Simulation summary

According to r²SCAN, Nb3W2Mo3 [Immm] (+2% biaxial strain in the (001) plane, other dimensions held) has a mean distance to the nearest neighbour of 2.761 Å, a shortest distance from Nb to its first shell of neighbours of 2.802 Å and a longest distance from Nb to its first shell of neighbours of 3.266 Å.